Simulation summary

formula & method & remark & static dielectric constant \\
\hline
glassy Zn0.52Ga0.21W0.2Si0.07O1.58 & r2SCAN & a learned potential made the glass & 10.6 \\